Computed values

With rev-vdW-DF2//r2SCAN+rVV10, we obtain for the etch step (*N)2(*NH)SiF + HF(g) + HF(g) → (*N)2SiF2···*NH2 + HF(g) (HF adding across the Si-N back bond (to *NH), with a second HF as the proton's relay) on beta-Si3N4 (0001) surface bearing 6.0 NH2 and 6.0 NH per nm² (1.50 nm² slab cell) (remark: not checked against measurements; a proton is already shared or passed in the adsorbed state) a total binding energy of the two co-adsorbed molecules before reaction (negative if bound) of -1.62 eV. Calculations on the etch step (*O)SiF3 + HCl(g) + H2O(g) → *OH + H2O(g) + SiClF3(g) (HCl breaking the last Si-O back bond, with H2O as the proton's relay; once the site has reacted with 2 HF) on amorphous SiO2 with an OH coverage of 4.1 nm⁻² (initial Si site coordination: 3 F at 1.56/1.57/1.57 Å + 1 O at 1.60 Å, A_cell = 1.45 nm²) with r2SCAN+rVV10 (remark: not checked against measurements; a proton is already shared or passed in the adsorbed state; one patch of a glass that a learned potential made; one site of one small amorphous model; the surface is metastable, as it has a lower form) yield a total binding energy of the two co-adsorbed molecules before reaction (negative if bound) of -1.10 eV.